First-principles data

Calculations on TiO2 in the rutile structure with C occupying 1 of the Ti sites in 16 formula units (stress-free, space group Cm) with r2SCAN+rVV10 (remark: not checked against measurements) yield a C effective coordination number of 3, a largest deviation of C from its ideal lattice site of 1.12 angstrom and a largest deviation of O from its ideal lattice site of 0.41 angstrom.